Simulation summary

Formula  Symmetry  System  Method  Remark  E$_f$ [eV atom⁻¹]
ordered Zr$_{0.5}$Ti$_{0.5}$Ge  Amm2, #38  -  PET-MAD-S 1.6 (machine-learned potential)  -  -0.53
HfSSe  C2/m, #12  -  r2SCAN+D3(BJ)  -  -1.73
BaPtAs  P6$_3$/mmc, #194  -  DFT (PBE)  doubtful: it includes the strain energy of another functional's geometry  -0.92
NiPtFe2  P4/mmm  1 + 1 superlattice  MS2  -  -0.15
Mn2Ni2SeSTe2  P3m1  2 + 2 superlattice  revTPSS  doubtful: it includes the strain energy of another functional's geometry  -0.23
TaWC$_2$  P3m1, #156  -  PET-OMat-S (machine-learned potential)  -  0.23
TiVGe2  Immm  -  DFT (PBEsol)  -  -0.36
ScVAl$_2$Sb$_2$  F222, #22  -  MACE-MPA-0 (machine-learned potential)  -  -0.11
MnPtTeSe  Pma2, #28  2/2 superlattice  r2SCAN meta-GGA  doubtful: it includes the strain energy of another functional's geometry  -0.23
ordered RbAu$_3$PI$_{0.5}$Br$_{0.5}$  P3m1, #156  2/2 superlattice  DFT (PBEsol)  -  -0.27
Ta$_2$Mo$_2$CN  P2/m, #10  -  PET-MAD-S 1.6 (machine-learned potential)  -  -0.55
PtAg$_4$  R$\bar{3}$m, #166  -  DFT (PBEsol)  -  -0.02
SnBiSbTe4  -  sheet  r2SCAN+rVV10  doubtful: it includes the strain energy of another functional's geometry  -0.17
ordered MoSe$_{0.25}$Te$_{1.75}$  Pm, #6  -  rev-vdW-DF2  -  -0.30
chalcopyrite CuGaS2  I-42d  -  DFT (PBE)  -  -0.59
Mn2CuCoSnGe  P-6m2  1 + 1 superlattice  DFT (PBEsol)  doubtful: it includes the strain energy of another functional's geometry  0.03
InGaO2  -  sheet  SevenNet-0 (machine-learned potential)  doubtful: it includes the strain energy of another functional's geometry  -1.23
ordered Cd$_{0.5}$Hg$_{0.5}$S$_{0.5}$Se$_{0.5}$  P222, #16  2/2 superlattice  PET-MAD-S 1.6 (machine-learned potential)  -  -0.51
ZrSnSe$_4$  Cmmm, #65  -  PET-OMat-S (machine-learned potential)  -  -0.68
Zr2MoWN4  P-6m2  2 + 2 superlattice  PET-MAD-S 1.6 (machine-learned potential)  -  -0.95
FePdNiPt  P4/mmm, #123  1/1 superlattice  MACE-MPA-0 (machine-learned potential)  -  -0.11
SnSSe  -  nanosheet  PBEsol+D3(BJ)+SOC  doubtful: it includes the strain energy of another functional's geometry  -0.34
tantalum dioxyfluoride (TaO$_2$F)  P4/mmm, #123  -  DFT (PBEsol)  -  -2.92
Ta$_2$NbVC$_2$  P3m1, #156  2/2 superlattice  revPBE  -  -0.58